{"formula": "ikunolite (Bi4S3)", "case": "neutral V_{S} center (6-fold site), 28-atom cell, Bi-rich", "xc": "rVV10", "E_form [eV]": 1.50}
{"formula": "Al5 Ga1 N4 P2", "sg": "Cm", "case": "neutral V_{P} center (site 2 of 2), 24-atom cell, from the pure elements", "xc": "HSE06 hybrid DFT", "remark": "doubtful: it includes the strain energy of another functional's geometry", "E_form [eV]": 2.90}
{"formula": "CaMg2Ti2O7", "sg": "Imm2", "case": "neutral Ti interstitial, 24-atom cell, from the pure elements", "xc": "HSE06 hybrid DFT", "remark": "doubtful: it includes the strain energy of another functional's geometry", "E_form [eV]": 1.63}
{"formula": "La2OS2", "sg": "Ibam", "case": "neutral S vacancy, 30-atom cell, from the pure elements", "xc": "SCAN+rVV10", "remark": "doubtful: it includes the strain energy of another functional's geometry", "E_form [eV]": 4.43}
{"formula": "Co1 Mg1 Zn12", "sg": "C2/m", "case": "neutral Co_{Zn} center (site 2 of 4), 28-atom cell, from the pure elements", "xc": "HSE06 hybrid DFT", "remark": "doubtful: it includes the strain energy of another functional's geometry", "E_form [eV]": 0.51}
{"formula": "Mo2Ir3B5", "sg": "Imm2", "case": "neutral C interstitial, 50-atom cell, from the pure elements", "xc": "PET-OMAD-S (machine-learned potential)", "E_form [eV]": 2.93}
{"formula": "Au1 In1 Sn1 Zr1", "sg": "Pmmm", "case": "neutral Zr_{Au} center, 32-atom cell, from the pure elements", "xc": "MACE-MPA-0 (machine-learned potential)", "E_form [eV]": 0.65}
{"formula": "NaBa3Ta2O9", "sg": "P-3m1", "case": "neutral Ba vacancy (site 1 of 2), 30-atom cell, from the pure elements", "xc": "DFT-LDA", "remark": "doubtful: it includes the strain energy of another functional's geometry", "E_form [eV]": 9.37}
{"formula": "Ni1 P1 Y1", "sg": "P63/mmc", "case": "neutral C_{i} center, 36-atom cell, from the pure elements", "xc": "N12", "remark": "doubtful: it includes the strain energy of another functional's geometry", "E_form [eV]": 2.12}
{"formula": "C3 Si2 Ti1", "sg": "Cm", "case": "neutral V_{Ti} center (site 2 of 2), 48-atom cell, from the pure elements", "xc": "SCAN", "remark": "doubtful: it includes the strain energy of another functional's geometry", "E_form [eV]": 6.53}
{"formula": "Au1 Pt2 Sc3", "sg": "P4/mmm", "case": "neutral Sc_{Pt} center, 24-atom cell, from the pure elements", "xc": "HSE06 hybrid DFT", "remark": "doubtful: it includes the strain energy of another functional's geometry", "E_form [eV]": 2.94}
{"formula": "Ag2 Au3 In1", "sg": "P-6m2", "case": "neutral V_{In} center, 24-atom cell, from the pure elements", "xc": "vdW-DF-cx", "remark": "doubtful: it includes the strain energy of another functional's geometry", "E_form [eV]": 0.28}
{"formula": "Al1 Au1 Hf1", "sg": "P-6m2", "case": "neutral V_{Hf} center, 36-atom cell, from the pure elements", "xc": "DFT-LDA", "remark": "doubtful: it includes the strain energy of another functional's geometry", "E_form [eV]": 2.76}
{"formula": "Rh4Cu5", "sg": "I4/mmm", "case": "neutral Cu-on-Rh antisite, 27-atom cell, Rh-rich", "xc": "DFT (PBEsol)", "E_form [eV]": -0.20}
{"formula": "As2 Ba1 Hf1", "sg": "P63/mmc", "case": "neutral V_{Ba} center, 32-atom cell, from the pure elements", "xc": "r2SCAN meta-GGA", "E_form [eV]": 3.72}
{"formula": "ZrNb2MoS8", "sg": "Imm2", "case": "neutral H interstitial, 24-atom cell, from the pure elements", "xc": "MS-B86bl", "remark": "doubtful: it includes the strain energy of another functional's geometry", "E_form [eV]": -0.33}